Computed values

## YAtBr$_{2}$ (C2/m, no. 12)
r2SCAN+rVV10 shifted to the HSE06 gap results
n(0): 2.00
high-frequency dielectric constant: 3.98
n(589 nm): 2.07
Δn(λ → ∞): 0.097
Δn at 589 nm: 0.121
Abbe number: 18

## Sn$_{2}$Nb$_{3}$HfC$_{2}$ (P3m1, no. 156)
r2SCAN results
absorptive part of the interband relative permittivity at 3 eV: 16
absorptive part of the interband relative permittivity at 5 eV: 12

## LiPbYF6 (P-31c)
r2SCAN results
formation energy from the elements: -3.45 eV per atom

## Al$_{2}$ZnCa$_{2}$ (C2/m, no. 12)
r2SCAN results
single-crystal elastic constant C46: 1.9 GPa

## Ti4AlC2 (Cmcm)
r2SCAN results
number of electrons in occupied 3d states per Ti atom: 2.8
occupied Ti 3d band centre relative to E$_{F}$: -2.05 eV
number of electrons in occupied 3p states per Al atom: 2.5
occupied Al 3p band centre relative to E$_{F}$: -2.14 eV
number of electrons in occupied 2p states per C atom: 3.4
occupied C 2p band centre relative to E$_{F}$: -3.17 eV

## VLa$_{2}$BaN$_{4}$ (Cmcm, no. 63)
r2SCAN results
V/N: 17.8 Å^3/atom

## FeZnSi$_{2}$O$_{6}$ (C2/c, no. 15)
r2SCAN+U results
total magnetic moment per atom: 0.00 Bohr magnetons per atom

## CaMnS$_{2}$O$_{8}$ (P$\bar{3}$m1, no. 164)
r2SCAN+U results
Curie–Weiss θ: -13 K

## Mn$_{2}$YAsN (Cmcm, no. 63)
r2SCAN results
number of electrons in occupied 4p states per As atom: 4.1
occupied As 4p band centre relative to E$_{F}$: -4.38 eV
number of electrons in occupied 2p states per N atom: 4.3
occupied N 2p band centre relative to E$_{F}$: -4.56 eV

## La6Ir3Au (P21/m)
r2SCAN results
bulk modulus K: 53 GPa

## Ga$_{5}$CuBa$_{2}$ (Cmcm, no. 63)
r2SCAN results
V/N: 24.9 Å^3/atom

## SrAs$_{3}$F$_{15}$ (P2$_{1}$2$_{1}$2$_{1}$, no. 19)
r2SCAN results
closest As–F contact distance: 1.70 Å
closest Sr–F contact distance: 2.45 Å

## monoclinic CsMoBr6 (C2/c)
r2SCAN+U+rVV10 results
mean Bader charge on cesium atoms: 0.86 e
mean Bader charge on molybdenum atoms: 1.81 e
mean Bader charge on bromine atoms: -0.44 e

## Y6PtTe2 (P-62m)
r2SCAN+rVV10 results
bulk modulus K: 66 GPa

## Al$_{3}$GaLa$_{2}$ (Pmm2, no. 25)
r2SCAN results
optical reflectivity R at 450 nm: 49 %
optical reflectivity R at 550 nm: 46 %
optical reflectivity R at 633 nm: 46 %
optical reflectivity R at 650 nm: 46 %

## AlAu$_{6}$Ba (P4/mmm, no. 123)
r2SCAN results
L* (CIELAB colour): 84
CIELAB a* (+ red, − green): -1
b* coordinate in CIELAB colour space: 15
CIELAB chroma: 15

## AgRu$_{3}$Y$_{4}$ (P4/mmm, no. 123)
r2SCAN results
number of electrons in occupied 4d states per Y atom: 2.1
occupied Y 4d band centre relative to E$_{F}$: -1.82 eV
number of electrons in occupied 4d states per Ru atom: 7.5
occupied Ru 4d band centre relative to E$_{F}$: -1.49 eV
number of electrons in occupied 4d states per Ag atom: 9.7
occupied Ag 4d band centre relative to E$_{F}$: -5.39 eV

## LaCoPN (P4/nmm)
r2SCAN results
single-crystal elastic constant C11: 272 GPa
single-crystal elastic constant C12: 99.0 GPa
single-crystal elastic constant C13: 101 GPa
single-crystal elastic constant C33: 334 GPa
single-crystal elastic constant C44: 93.3 GPa
single-crystal elastic constant C66: 101 GPa

## KYC$_{2}$N$_{4}$ (Pbcn, no. 60)
r2SCAN results
formation energy from the elements: -0.89 eV per atom

## tetragonal silver indium diselenide
r2SCAN + SOC results
energy separation between the VBM and the split-off band: 0.20 eV
spin splitting of the valence band: 8 meV
valence-band spin-splitting strength α$_{v}$: 0.26 eV Å
spin-orbit-induced spin splitting in the conduction band: 0.00 meV
coefficient α of the linear-in-k spin splitting in the conduction band: 0.12 eV Å

## IrMgO$_{4}$ (P2$_{1}$/c, no. 14), 193Ir Mössbauer resonance
r2SCAN results
isomeric shift of iridium referred to Ir metal: 0.61 mm/s

## In$_{2}$Ca$_{5}$Sb$_{6}$ (Pbam, no. 55)
r2SCAN + SOC results
spin splitting of the valence band: 0.00 meV
valence-band spin-splitting strength α$_{v}$: 0.00 eV Å
spin-orbit-induced spin splitting in the conduction band: 0.00 meV
coefficient α of the linear-in-k spin splitting in the conduction band: 0.00 eV Å

## Ti4InC2Te (P-6m2)
r2SCAN results
modulus of rigidity: 99.5 GPa
Young's modulus E: 241 GPa
Poisson's ratio σ: 0.21
ρ$_{calc}$: 6.29 g/cc
K: 139 GPa
A$_{U}$: 0.01

## Bi$_{2}$La$_{4}$Sb (I$\bar{4}$2d, no. 122)
r2SCAN+rVV10 results
K: 50.3 GPa